Calculations on the reaction AsH2C(CH3)3(g) + CH3* → AsHC(CH3)3* + CH4(g) (exchange with a surface group; the molecule's H atom bonds to the surface group's C atom, and the rest of the molecule stays on the surface) at a surface Ga atom on otherwise clean GaAs(001)-c(4×4)α (H on a neighbouring As, middle dimer of its block, 1.28 nm² cell) with rev-vdW-DF2//r2SCAN+rVV10 (remark: not checked against measurements) yield an activation barrier relative to the adsorbed state of 1.47 eV, a TS energy vs. separated reactants of 0.68 eV and a barrier for the back reaction of the adsorbed products of 1.07 eV.
With r2SCAN+rVV10, we obtain for the reaction GeH3CH3(g) → GeH2CH3* + H* (dissociative adsorption) at facing atoms of two dimer rows (bare Si and bare Si) on bare silicon (001) wafer surface, 2×1 reconstructed (in-plane supercell area 2.36 nm²) (remark: this method missed its lab check on barriers; a state with two lone dangling bonds may have a lower, spin-polarized form; the saddle may be that of another motion) an activation barrier relative to the adsorbed state of 0.06 eV, a TS energy vs. separated reactants of -0.61 eV and a ΔE‡_rev of 1.67 eV.
With HSE06-D3(BJ)//r2SCAN+rVV10, we obtain for the ligand transfer F* + HCOOH → HCOO* + HF, which hands HCOO to a top Si atom (originally bonded to 3 O and 1 F) on α-cristobalite SiO2(101) with 4.9 F per nm² (1.63 nm² cell) (remark: r2SCAN+rVV10 missed its lab check on barriers) an activation barrier relative to the adsorbed state of 0.87 eV, an ETS relative to the separated reactants of 0.47 eV, an ETS − E_products(ads) of 0.37 eV and an overall activation barrier including product desorption (maximum energy increase from any state to a subsequent one) of 0.91 eV.
Calculations on the etch step (*N)SiF3 + HF(g) → *NH + SiF4(g) (HF breaking the last Si-N back bond; once the site has reacted with 2 HF; the site also has a dative bond to *NH2) on β-phase Si3N4 (10-10) surface functionalized with NH2 at 4.5 groups/nm² and NH at 4.5 groups/nm² (A_cell = 1.32 nm²) with HSE06-D3(BJ)//r2SCAN+rVV10 with a CCSD(T) cluster correction (remark: r2SCAN+rVV10 missed its lab check on barriers) yield an activation barrier relative to the adsorbed reactants of 1.27 eV, an ETS (relative to separated reactants) of 0.51 eV and a transition-state energy relative to the adsorbed products of 1.86 eV.
With r2SCAN+rVV10, we obtain for the reaction O-AlEt2* + O3 → O-AlEt(CH2CH2-OOOH)* (oxidant's insertion; following O-H* + AlEt3 → O-AlEt2* + C2H6; the grafted Al is bonded to one O and one OH of the surface) on hydroxyl-terminated α-Al2O3(0001), 15.3 bridging OH per nm² (in-plane supercell area 1.37 nm²) (remark: not checked against measurements; a barrierless path may exist; a lower path may exist; its electronic state is in doubt; one determinant describes ozone poorly) an activation barrier relative to the adsorbed state of 0.21 eV.
Calculations on the reaction AlMe2(OiPr) → AlMe(OiPr)* + Me* (dissociative adsorption) on clean (-111) face of m-HfO2 (A_cell = 1.31 nm²) with HSE06-D3(BJ)//r2SCAN+rVV10 (remark: r2SCAN+rVV10 missed its lab check on barriers; a lower path may exist) yield an energy barrier relative to the adsorbed reactants of 0.58 eV, an energy of the transition state with respect to the infinitely separated reactants of -3.00 eV and a barrier ΔE‡ to the back reaction of 0.32 eV.
With rev-vdW-DF2//r2SCAN+rVV10, we obtain for the etch step *Ga + *NH2 + HF(g) → *Ga-F + NH3(g) (HF turning NH2 into NH3; once the site has reacted with 1 HF) on GaN(10-10) with each surface Ga terminated by one F and each surface N by one H (A_cell = 0.99 nm²) (remark: not checked against measurements; a higher saddle may lie on the way; the saddle covers only a later part of the step) an activation barrier relative to the adsorbed reactants of 1.12 eV and an ETS (relative to separated reactants) of 0.57 eV.
Calculations on the reaction Si-OH + HBr → Si-Br + H2O of one molecule with one Si-OH bond in a-SiO2 with OH:Si = 1:6 (Si36O75H6 cell) (average of 3 typical bonds) with PBE0-D3(BJ) on r2SCAN+rVV10 geometries (remark: barely checked against measurements; the glass is a bond-switching model; probably about 0.2 eV too low, to judge by coupled cluster on molecules; a higher saddle may lie on the way; at some sites a higher saddle may lie on the way) yield an energy barrier relative to the most stable pre-reaction complex at the bond of 0.98 eV.
Calculations on the etch step (*Ge)2GeI2 + I(g) → (*Ge)GeI3 + *Ge• (I• breaking the Ge-Ge back bond; once the site has reacted with 1 HI) on Ge(100)(2×1)-H, one H atop each dimer atom (1.28 nm² slab cell) with rev-vdW-DF2//r2SCAN+rVV10 (remark: r2SCAN+rVV10 missed its lab check on barriers; a structure isn't fully relaxed; its electronic state is in doubt; semilocal DFT tends to lower or remove radicals' barriers; the saddle may be that of another motion) yield a forward activation barrier from an intermediate state of 0.15 eV, an energy barrier of the back reaction from an intermediate of 0.33 eV and an overall activation energy, taken as the largest climb from any state to a later one of 0.15 eV.
With rev-vdW-DF2//r2SCAN+rVV10, we obtain for the reaction AlMe2* → AlMe* + Me* (further dissociation; following AlMe3 → AlMe2* + Me*; the grafted Al is bonded to one N of the surface) on TiN(100) surface without adsorbates (in-plane supercell area 1.16 nm²) (remark: not checked against measurements; its electronic state is in doubt; the saddle may be that of another motion) an activation energy of 1.26 eV and a ΔE‡_rev of 0.35 eV.
Calculations on the etch step *IrO2 + *O → IrO3(g) (the Ir is an adatom, and takes O from the terrace) on Ir(111) with 8.8×10¹⁴ O/cm² on its terrace (1.02 nm² slab cell) with RPBE//r2SCAN+rVV10 (remark: not checked against measurements; a higher saddle may lie on the way; its electronic state is in doubt) yield an activation energy of 0.69 eV and an ETS − E_products(ads) of 1.06 eV.
Calculations on the etch step *In + *OH + HF(g) + NH3(g) → *In-F + H2O(g) + NH3(g) (HF turning OH into H2O, with NH3 as the proton's relay) on hydroxylated c-In2O3(111) (bixbyite) with 3.4 bridging OH per nm² (A_cell = 1.78 nm²) with rev-vdW-DF2//r2SCAN+rVV10 (remark: not checked against measurements; a higher saddle may lie on the way; the barrier may be largely the molecule's release from another site; the saddle covers only a later part of the step) yield an activation barrier relative to the adsorbed reactants of 0.22 eV and an ETS (relative to separated reactants) of -1.61 eV.
Calculations on the reaction I* + H* → HI(g) (recombinative desorption) at facing atoms of two dimer rows (Ge-I and Sn-H) on 2×1-reconstructed Ge(001), otherwise H-terminated (in-plane supercell area 2.56 nm²) with RPBE//r2SCAN+rVV10 (remark: r2SCAN+rVV10 missed its lab check on barriers; a spin crossing wasn't calculated; its electronic state is in doubt; no saddle was found) yield an activation energy of 1.80 eV and an effective energy barrier including the desorption step (largest climb from any state to any later state) of 1.87 eV.
With RPBE//r2SCAN+rVV10, we obtain for the reaction O-H* + InCp → O-In* + CpH (first ligand exchange) on hydroxylated rutile SnO2(110) with 4.7 terminal OH and 4.7 bridging OH per nm² (in-plane supercell area 1.29 nm²) (remark: r2SCAN+rVV10 missed its lab check on barriers; a higher saddle may lie on the way; sensitive to the slab's thickness; the path was followed in a higher electronic state) an activation barrier relative to the adsorbed state of 1.09 eV, a TS energy vs. separated reactants of 0.54 eV and a barrier for the back reaction of the adsorbed products of 0.68 eV.
With rev-vdW-DF2//r2SCAN+rVV10, we obtain for the reaction O-H* + AlMe2(OiPr) → O-AlMe(OiPr)* + CH4 (first ligand exchange) on hydroxylated w-ZnO(10-10) (3.0 terminal OH, 3.0 bridging OH and 3.0 H2O per nm²) (in-plane supercell area 1.34 nm²) (remark: r2SCAN+rVV10 missed its lab check on barriers) an activation barrier relative to the adsorbed state of 0.76 eV, a TS energy vs. separated reactants of -1.07 eV and a barrier for the back reaction of the adsorbed products of 0.85 eV.
With PBE0-D3(BJ) on r2SCAN+rVV10 geometries, we obtain for the reaction Hf-O + H2 → Hf-H + H-O of one molecule with one Hf-O bond in non-crystalline Hf2Si2O5N2 (for a single Hf–O bond of 2.33 Å chosen as representative, the attacked Hf having 5 O and 2 N nearest neighbours and the leaving O having 1 Si and 2 Hf, at 87° and 108° to the bond) (remark: barely checked against measurements; a learned potential made the glass; probably about 0.2 eV too low, to judge by coupled cluster on molecules; the search is unsure in glasses with a metal; includes the molecule's move from another atom, where it may react more easily; the attacked bond doesn't fully break) an energy barrier relative to the most stable pre-reaction complex at the bond of 1.37 eV.